With rev-vdW-DF2, we obtain for YSc2Sn4 (space group Immm) an electronic DOS in a window of about ±0.2 eV centered on the Fermi energy of 0.515 states/eV per atom.